rev-vdW-DF2 run on clean monoclinic WO3(001), ordered monolayer of the sulfonic acid C12H26O3S (R-SO3H → RSO3* + H*, R = dodecyl, H* on a surface anion), coverage 3.69 molecules nm⁻², 2 per surface cell (remark: this kind of calculation missed its lab check; protons moved, so the layer isn't quite the equation's product) finished: z_max(molecules) − z_max(uncoated surface), excluding H atoms = 11.3 Å
HSE06 ΔSCF on r2SCAN+rVV10 geometries run on gaseous 1-isopropylcyclopentadiene (iPrCpH), C atom (bonded to H and 3 C), free gas-phase molecule finished: C 1s BE (vs. E_vac, one-point calibration to experiment) = 290.72 eV, ΔBE(C 1s) vs. gas-phase CH4 (reference C bonded to 4 H) = -0.12 eV
ωB97M-V/SMD//B3LYP-D4 run on third intermediate in the aqueous cleavage of the Si-O bond of Si(OH)2-O in the ring Si(OH)2O(Si(OH)2O)3 (a cluster model of SiO2) by HF with H3O⁺, 3 further explicit waters, etchant at 1 mol/L, its parts already together, associative path; at this point: adduct finished: Si-O WBO (bond to leaving group) = 0.34, intrinsic atomic orbital partial charge on the central silicon atom = 1.94 e, IAO partial charge of the leaving oxygen atom = -0.85 e, Wiberg bond index (WBI) for the new Si-F bond = 0.51
transition-state theory on HSE06-D3(BJ)//r2SCAN+rVV10 run on α-cristobalite SiO2(101) with 4.9 single silanols per nm², reaction O-TaCl4* + BH3 → O-TaHCl3* + BH2Cl (ligand swap with a co-reactant; following O-H* + TaCl5 → O-TaCl4* + HCl; the grafted Ta is bonded to one O and one OH of the surface), 1.63 nm² cell (remark: not checked against measurements; the products lie above the transition state; the saddle may be that of another motion) finished: log10 of the rate in s⁻¹ per unoccupied site for gas-phase reactant at 1 Torr crossing the barrier at 200 °C = 2.5, log10 of the rate in s⁻¹ per unoccupied site for gas-phase reactant at 1 Torr crossing the barrier at 300 °C = 2.8, log10 of the rate in s⁻¹ per unoccupied site for gas-phase reactant at 1 Torr crossing the barrier at 400 °C = 3.1, log10 of the rate constant in s⁻¹ from the adsorbed state at 100 °C = 1.7, log10 of the rate constant in s⁻¹ from the adsorbed state at 200 °C = 4.5, log10 of the rate constant in s⁻¹ from the adsorbed state at 300 °C = 6.4
r²SCAN run on amorphous In-Ga-Zn-O (In:Ga:Zn = 4:2:3), O atom (bonded to 3 In; 2.61 Å from the defect) at an O vacancy holding two H (charge +2; as one H on metal and a hydroxyl; the missing O was bonded to 2 In and 2 Ga; nearest metals Ga at 1.8 Å, Ga at 2.2 Å, In at 2.4 Å, In at 2.5 Å and Zn at 3.5 Å) (remark: such values missed their lab check; a learned potential made the glass) finished: ¹⁷O quadrupolar coupling constant C_Q = 5.40 MHz, EFG asymmetry parameter η = 0.20
LAK on r2SCAN geometries run on amorphous oxide of In and Ga in the atomic ratio 1:2, Ga atom (neighbours O at 1.81, 1.84, 1.87 and 1.87 Å; nearest metal Ga at 3.10 Å; 3.6 Å from the defect) at an O vacancy (charge +2; the missing O was bonded to 1 In and 2 Ga; nearest metals Ga at 1.8 Å, Ga at 2.2 Å, In at 2.7 Å, Ga at 3.5 Å and Ga at 3.5 Å) (remark: such values missed their lab check; a learned potential made the glass; includes a lasting rearrangement of the glass) finished: gallium-71 quadrupolar coupling C_Q = -11.0 MHz, EFG asymmetry parameter η = 0.42
HSE run on Ta3N5 (Cmcm), P on N's site, on the 8f site with 4 Ta neighbours at a mean 2.12 Å finished: d_min(P–N), q = +6 = 1.63 Å, displacement of P from the lattice site in charge state +6 = 2.02 Å, d_min(P–N), q = +4 = 1.70 Å, displacement of P from the lattice site in charge state +4 = 2.03 Å, d_min(P–Ta), q = 0 = 2.31 Å, displacement of P from the lattice site in charge state 0 = 0.48 Å
GGA-PBEsol run on Hf0.5Zr0.5O2:Ga (Pca2₁, 6.25% cation-site substitution, 1.56% of O sites vacant for charge balance), εxx = εyy = +2% referred to the polar phase's (111) plane, this phase's own lowest-energy orientation, one SQS realization, Hf15Zr15Ga2O63 (remark: not checked against measurements) finished: computed VBM–CBM gap (counting any defect levels) = 3.51 eV
LAK + Boltzmann transport with a constant mean free path run on beta-MgPd3 (Pm-3m), r2SCAN structure (remark: the same calculation in r2SCAN missed its lab check) finished: 295 K Hall concentration (unsigned, from the mean Hall coefficient) = 28.9 ×10²² cm⁻³, Hall mobility at 295 K divided by the mean free path in nm = 0.250 cm²/(V s)
r2SCAN+rVV10 run on amorphous SiC:H with a hydrogen content of 42 at.% (simulation cell Si40C44H60), reaction Si-Si + H2 → Si-H + H-Si of one molecule with one Si-Si bond, for a typical Si–Si bond of 2.41 Å, with 3 C and 1 Si neighbors on the attacked atom and 3 C and 1 Si on the leaving atom, whose other bonds make angles of 100°, 104° and 118° with this bond (remark: the glass is a bond-switching model; other bonds change too; the molecule is no longer intact at the start) finished: zero-point shift in the energy of the molecular precursor state at the bond (free gas and empty glass as reference) = 0.27 eV
r2SCAN with HSE06 band edges run on ferroelectric lithium metatantalate (R3c), Cl_{i}, growth conditions chosen to minimise the dopant's formation energy, Cl chemical potential -1.2 eV referenced to the element (remark: a lower state may be missing; an unsure finite-size correction; not checked against measurements) finished: E_form at the VBM (q = +5) = -2.90 eV, E_form at the VBM (q = +4) = -1.96 eV
PBEsol ΔSCF on r2SCAN+rVV10 geometries run on Rh(111) (clean surface), Al atom (bonded to C and Cl, and to 3 Rh of the surface) of intact adsorbed AlMe2Cl, surface coverage 1.01 nm⁻² (remark: not checked against measurements; partly dissociated, with a bond stretched by over 18%; at best metastable, as a reacted form is lower) finished: ΔEB(Al 2p3/2) relative to Al bound to 2 C and Cl in gaseous Me2AlCl, after adding the work function Φ of the adsorbate-free surface = -2.33 eV
a collision-limit estimate on r2SCAN-D4//PBE0-D3(BJ) run on the gas-phase reaction ReMe(CO)5 → ReMe(CO)4 + CO (remark: not checked against measurements) finished: common logarithm of an upper bound on the high-pressure-limit rate constant in s⁻¹ at 200 °C = 0.4, common logarithm of an upper bound on the high-pressure-limit rate constant in s⁻¹ at 300 °C = 3.6, common logarithm of an upper bound on the high-pressure-limit rate constant in s⁻¹ at 400 °C = 5.9
r2SCAN with spin–orbit coupling run on Ca2Pt2Ge (calcium platinum germanide) (C2/c), structure optimized with r2SCAN, axes chosen so that a > c > b finished: ρ0λ from the directionally averaged conductivity in the constant-mean-free-path approximation = 21.9 ×10⁻¹⁶ Ω m²
ωB97M-V/SMD//B3LYP-D4 with no outer waters run on aqueous [CrF3(H2O)]⁻, square planar, quintet finished: smallest Cr–F Wiberg bond index (WBI) = 0.35, maximum Cr–F Wiberg bond index = 0.38, Wiberg bond index between chromium and the aqua ligand = 0.23
rev-vdW-DF2 run on a parallel bilayer of InSe midway between AbbA BccB and AbbA CaaC stacking, sites lettered from the bottom, anions in capitals, in an applied vertical field D/ε0, positive upward, atoms held fixed (remark: not checked against measurements) finished: energy relative to AbbA BccB stacking at 2 V/nm = 19.55 meV per unit cell
GGA-PBEsol run on zirconium monosilicide (Cmcm), vacancies created by randomly removing Zr atoms, defect-to-lattice-site ratio 6.2:100, corresponding to 12% of the zirconium positions finished: electronic density of states at the Fermi energy, N(EF) = 0.44 states/(eV atom)
r²SCAN run on amorphous In-Ga oxide (In:Ga = 3:1), In atom (bonded to 6 O; to 5 O without the defect; 3.90 Å from the defect) at an O vacancy (charge 0; the missing O was bonded to 3 In; nearest metals In at 1.7 Å, In at 2.0 Å, In at 2.1 Å, In at 3.7 Å and In at 3.7 Å) (remark: such values missed their lab check, which had only other elements; a learned potential made the glass; the structure isn't a minimum in HSE06; it may ionize in a larger cell) finished: ¹¹⁵In C_Q = -422 MHz, EFG asymmetry parameter η = 0.57
CCSD(T)//ωB97X-D3(BJ) run on gaseous MnO2F, name: fluorodioxomanganese (remark: not checked against measurements; a ground state's spin is unsure) finished: E(neutral) − E(anion) at the anion's equilibrium geometry = 3.86 eV
HSE06 ΔSCF on r2SCAN geometries run on indium gallium zinc oxide (P2/m), nearest-neighbor N_{O}–Al_{Zn} pair, Ga and Zn ordered in rows, charge 0, on the O site with 2 Ga at 1.89 to 1.90 Å and 2 Zn at 1.99 to 2.34 Å, atom: Ga with 1 N at 1.89 Å and 3 O at 1.89 to 1.90 Å, 1.9 Å from the defect (remark: such values missed their lab check, which had only other elements) finished: ΔEB(Ga 2p) relative to the perfect crystal = -0.33 eV
PBE0-D3(BJ)//ωB97X-D3(BJ) run on the gas-phase dissociative electron attachment e⁻ + AlCl2(NiPr2) → AlCl2⁻ + NiPr2 (remark: not checked against measurements) finished: thermochemical threshold Eth(0 K) = 1.50 eV
PBEsol on HSE06 geometries run on zinc-blende InP (F-43m), vacancy of P, charge +2, spin 1/2, about C3v symmetry, nucleus: In with 4 P at 2.55 to 2.59 Å, 3.98 Å from the atom with the most spin, mean of 6 alike (remark: this charge is never the stable one) finished: Voronoi spin population of the atom = 0.005 electrons
RPBE on rescaled rev-vdW-DF2 geometries run on single Ni dopant replacing a host atom 1.2 Å under the Cu(110) surface (remark: the same calculation in rev-vdW-DF2 missed its lab check on pure metals) finished: substitution energy relative to bulk Cu and ferromagnetic bulk Ni = 0.05 eV, segregation energy relative to the equivalent site 3.7 Å below the surface (negative if this site is favored) = 0.08 eV
r²SCAN run on amorphous In-Ga-Zn-O (In:Ga:Zn = 2:1:1), In atom (bonded to 6 O; 3.84 Å from the defect) at an O vacancy (charge +2; the missing O was bonded to 1 In and 2 Ga; nearest metals In at 2.0 Å, Ga at 2.6 Å, Ga at 2.7 Å, Zn at 3.1 Å and Zn at 3.3 Å) (remark: not checked against measurements; a learned potential made the glass; without the cell's charged background, about 0.2 eV higher per unit of positive charge; with the core hole its sign may differ) finished: In 1s binding energy shift without final-state effects, relative to the In average in the defect-free film = 0.20 eV, initial-state ΔBE(In 1s) vs. the same atom without the defect = 0.24 eV
r2SCAN+rVV10 run on Si(111) with one Cl on every top Si atom after Cl→F exchange of 2.6 per nm², in-plane supercell area: 1.15 nm2 finished: broken back-bond count per simulation cell = 0.0
LDA on r2SCAN+rVV10 geometries run on VN/Al0.67Sc0.33N/VN stack in short circuit ((0001)-oriented wurtzite film, N-terminated (111) electrodes), 8-cation-layer film, minority cations ordered in zigzag chains, NaCl-type VN electrodes strained to the film's lattice, monodomain, sharp interfaces (remark: the same calculation in r2SCAN+rVV10 missed its lab check; an electrode reconstructed; sensitive to spin; includes any change in the interface's bonding) finished: n-type Schottky barrier for P away from the electrode relative to P toward it = 0.04 eV
RPBE ΔSCF on r2SCAN+rVV10 geometries run on gaseous tetramethoxotitanium (Ti(OMe)4), Ti atom (bonded to 4 O), free gas-phase molecule (remark: less sure for a transition metal in a compound) finished: ΔBE(Ti 2p3/2) vs. gas-phase TiCl4 (reference Ti bonded to 4 Cl) = -2.22 eV
scalar-relativistic r2SCAN run on pair of neutral Se and Br atoms in vacuum, lowest-lying state found, unrestricted orbitals finished: net number of unpaired electrons at 1.3 Å = 1, net number of unpaired electrons at 1.4 Å = 1, net number of unpaired electrons at 1.5 Å = 1, net number of unpaired electrons at 1.6 Å = 1, net number of unpaired electrons at 1.8 Å = 1, net number of unpaired electrons at 2 Å = 1
transition-state theory on r2SCAN+rVV10 run on Cu2O(100) surface bearing 5.6 bridging OH groups per nm², representing the native oxide of copper, reaction O-H* + Hf(NMe2)4 → O-Hf(NMe2)3* + HNMe2 (Hf(NMe2)4 = tetrakis(dimethylamido)hafnium) at a full inhibitor layer of 3-hexyne (bound by hexyne + H* → C6H11*; 2.8 per nm²), 10 Pa gas pressure, 1.43 nm² cell (remark: not checked against measurements; with estimated vibrations) finished: Arrhenius activation energy for reaction from the adsorbed state (250 °C) = 1.71 eV, log10 of the attempt frequency for reaction from the adsorbed state in s⁻¹ at 250 °C = 9.9, log10 of the rate constant from the adsorbed state in s⁻¹ at 250 °C = -6.6, log10 of the backward rate constant (s⁻¹) at 250 °C = 11.6, log10 of the reactive uptake coefficient at 250 °C = -21.1
harmonic transition-state theory on rev-vdW-DF2 run on HN(CH3)2* → N(CH3)2* + H* on Al/Ir-terminated IrAl(110) (remark: this method missed its lab check on barriers) finished: log10 of the forward rate coefficient in s⁻¹ at 200 °C = 5.2, log10 of the forward rate coefficient in s⁻¹ at 300 °C = 6.5, log10 of the forward rate coefficient in s⁻¹ at 400 °C = 7.5, log₁₀(k_−1/s⁻¹), reverse step, per site with θ = 1 for each reacting adsorbate, T = 300 °C = 5.8, common logarithm of the reaction probability per molecule striking the surface from the gas at 300 °C = -0.7
PBEsol on HSE06 geometries run on non-crystalline HfO2 layer over a non-crystalline In3GaZn2O8 underlayer, model's only O atom bonded to three Ga and one Zn in the amorphous In3GaZn2O8 in a stack (remark: atoms' shifts narrowly missed their lab check; one small model of the interface) finished: oxygen 1s core-level binding-energy shift (initial state) from the average over the amorphous In3GaZn2O8 interior = 0.43 eV
PBE0-D3(BJ)//ωB97X-D3(BJ) run on gas-phase ion-pair formation e⁻ + SiF3(OMe) → SiF3⁻ + OCH3⁺ (rearranged) + e⁻ (remark: not checked against measurements) finished: thermochemical threshold Eth(0 K) = 10.16 eV